First-principles data

At the transition-state theory on HSE06-D3(BJ)//r2SCAN+rVV10 (no better than guessing on published processes) level, the initial uptake of tetrakis(dimethylamido)hafnium after the inhibitor butanethiol (100 Pa; a layer with a one-molecule gap in each cell wherever it stays) on wurtzite CoO(0001) with 5.7 bridging OH per nm² (a model of cobalt's native oxide) versus amorphous HfO2 with 6.7 OH per nm² (precursor gas at 10 Pa) (remark: r2SCAN+rVV10 missed its lab check on sticking probabilities; first steps on ideal surfaces, not a film's selectivity; one patch of a glass that a learned potential made; the limits are for a further step that takes 1 s or no time; this approach missed its lab check on selectivity; uptake on HfO2 is rough; uptake on oxidised Co may be too low) shows a lower-bound log₁₀ uptake-rate ratio, oxidised Co/HfO₂, at 350 °C of -35.7 and an upper end of the estimated range of log10 of the oxidized Co to HfO₂ uptake rate ratio at 350 °C of -34.3.